Calculated properties

r²SCAN+rVV10 run on Si(001)-(2×1), bare except at the reaction site, reaction I* + H* → HI(g) (recombinative desorption) at facing atoms of two dimer rows (Si-I and Si-H), surface cell area 2.36 nm² (remark: this method missed its lab check on barriers; a spin crossing wasn't calculated; a state with two lone dangling bonds may have a lower, spin-polarized form; no saddle was found) finished: activation energy Ea = 2.86 eV
r²SCAN+rVV10 run on adsorbate-free β-Ga2O3(010), etch step *OH + *OH → *O + H2O(g) (H2O forming from OH and a neighbouring OH; once the site has reacted with 2 HF), 1.37 nm² supercell (remark: not checked against measurements; a higher saddle may lie on the way; the initial surface may have a lower form; the saddle covers only a later part of the step; the surface is metastable, as it has a lower form) finished: reaction barrier = 1.75 eV